Calculated properties

At the r²SCAN and r²SCAN+rVV10 level, YInS3 [Ama2] shows an ε∞ of 5.07, an ionic permittivity of 4.58, a real part of the refractive index of 2.25, a birefringence Δn of 0.291, a below-bandgap Fresnel reflectance of 0.148 and an αe of 18.7 Å³ per formula unit.
According to DFT (r2SCAN), BaCeN2 [P63/mmc] has an ε∞ of 9.51, an ionic permittivity of 59.5, a real part of the refractive index of 3.08, a birefringence Δn of 0.025, a below-bandgap Fresnel reflectance of 0.260 and an αe of 13.0 Å³ per formula unit.